Computed values

1. monoclinic WMoS2Se2 (space group #6), freestanding sheet, 2L: PBE+D3(BJ) CBM depth below vacuum 3.94 eV
2. SnGeO4 (space group P21/c), (001) surface, 4.9 Å film: HSE06@PBE CBM depth below vacuum 6.17 eV
3. Al5PAs3Sb (space group R3m), (11-20) surface, 4.0 Å film: DFT (r2SCAN) CBM depth below vacuum 3.62 eV
4. rocksalt magnesium sulfide (space group #225), (001) facet, film 5.2 angstroms in thickness: DFT (PBEsol) CBM depth below vacuum 2.54 eV